Calculated properties

FeO4 (C2/c, No. 15) by r2SCAN+rVV10 → computed E_gap 0.72 eV
ordered Mg0.5Cd0.25Zn0.25S (P4mm, No. 99) by HSE06@PBE → computed E_gap 1.57 eV
CSi3 (P-4m2, No. 115), +1.2% biaxial strain in the (001) plane by r2SCAN+D3(BJ) → D(E) averaged from about 0.2 eV below to about 0.2 eV above E_F 0.064 states/eV per atom
gamma-AsLi3O4 (Pnma, No. 62) by DFT (PBE) → maximum distance from As to its first-shell neighbors 1.730 Å
Li3PS2Se2 (P-421m), Cmm2 order with 29% unlike pairs by DFT-LDA (remark: doubtful: the cells may differ in a second way, such as a distortion that only some of them made, so their differences needn't come from the stated change) → formation energy -0.89 eV/atom
PtCu2Al3 (Fmm2) by EAM (force field) → lowest ω_opt(Γ) (< 0 if imaginary) 63.75 1/cm
MgSnP2 (Ima2) by DFT (PBEsol) → volume 21.1 Å3/atom
Hf2KO6Y (P4/mmm, No. 123) by r2SCAN meta-GGA → harmonic mean of the directional hole effective masses 1.574 m_e